First-principles data

| crystal | space group | system | theory | remark | diffusion barrier at -1.5% volume change under isotropic (hydrostatic) strain [eV] | diffusion barrier at +1.5% volume change under isotropic (hydrostatic) strain [eV] | Em at -2% biaxial (001) in-plane strain, most favourable orientation [eV] | Em at +2% biaxial (001) in-plane strain, most favourable orientation [eV] | lowest migration barrier over all orientations with uniaxial stress along [110] giving -1% strain [eV] | lowest migration barrier over all orientations with uniaxial stress along [110] giving +1% strain [eV] |
|---|---|---|---|---|---|---|---|---|---|---|
| diamond-cubic Ge | Fd-3m | V migration by the interstitial mechanism, path: the lowest for long-range travel, charge +1 | DFT (r2SCAN) | this method missed its lab check | 0.693 | 0.579 | 0.753 | 0.558 | 0.663 | 0.603 |
| diamond cubic elemental silicon | - | diffusion of interstitial Ca, path: the lowest for long-range travel, charge +2 | DFT (r2SCAN) | this method missed its lab check | 1.646 | 1.581 | 1.655 | 1.548 | 1.563 | 1.539 |